Calculations on Sn$_{3}$PbO$_{8}$ (space group Pm) (+2% biaxial strain in the (001) plane, other dimensions held) with HSE06 yield an energy at which optical absorption first reaches 10 per micrometre of 2.920 eV, a reflectance R at λ = 589 nm of 16.72 %, an index of refraction at 589 nm of 2.378, an imaginary part of the refractive index at 589 nm of 0.108, an index of refraction at 193 nm of 2.064 and an imaginary part of the refractive index at 193 nm of 0.731.

With LDA, we obtain for ZrRuCoAl (space group F$\bar{4}$3m) (on the lattice of ZrRuCoGa) a near-Fermi-level density of states (DOS, window half-width ≈ 0.2 eV) of 0.166 states/eV per atom, an average band velocity magnitude at E$_{F}$ of 3.611 10⁵ m/s and a highest spin magnetic moment among all atomic sites of 0.000 μB.

With GW (G₀W₀@r2SCAN), we obtain for Rb$_{2}$AsGeH (space group P2$_{1}$/m) a theoretical smallest valence-to-conduction band gap at the same k-point of 1.335 eV.

With HSE06, we obtain for Pd3Ni3Ag2AuGa6 (space group R3) a theoretical E$_{g}$ of 0.00 eV.

With r2SCAN+D3(BJ), we obtain for C4H4TlI3N2 (space group P-1) (-0.75% uniaxial strain along [010]) (remark: doubtful) an electron effective mass of 1.79 m_e.

With r2SCAN, we obtain for WCo7 (space group Fm-3m) a net magnetization of 1.10 μ_B/atom.

Calculations on fergusonite gadolinium niobate with SevenNet-l3i5 (machine-learned potential) yield an average volume per atom of 13.1 Å^3/atom.

Calculations on V3Fe4Ga (space group Pmmm) with PBEsol yield a near-Fermi-level density of states (DOS, window half-width ≈ 0.2 eV) of 0.966 states/eV per atom, a spin polarisation near the Fermi level of 51.53 %, a highest spin magnetic moment among all atomic sites of 1.089 μB, an E$_{MCA}$ (positive: easy axis, negative: easy plane) of -0.005 meV atom⁻¹, a magnetocrystalline anisotropy energy density (positive for an easy axis) of -0.065 MJ/m³ and a m$_{L}$ (most magnetic element) of 0.006 μB.

With PBEsol, we obtain for K2NaYb3S6 (space group C2/m) a ΔE$_{f}$ of -1.62 eV per atom.

Calculations on Ru$_{2}$CoPt$_{4}$Ag (space group P4/mmm) with r2SCAN yield a near-Fermi-level density of states (DOS, window half-width ≈ 0.2 eV) of 0.874 states/eV per atom, a spin polarisation near the Fermi level of -8.77 % and a highest spin magnetic moment among all atomic sites of 2.256 μB.

With r2SCAN, we obtain for RbVBr$_{3}$ (space group P6$_{3}$/mmc) (-1.5% uniaxial strain along [1-100]) a net magnetization of 0.60 μ_B/atom.

With r2SCAN+rVV10, we obtain for C$_{7}$H$_{10}$O$_{5}$ (space group P1) (remark: doubtful) a harmonic mean of the directional hole effective masses of 6.862 m_e.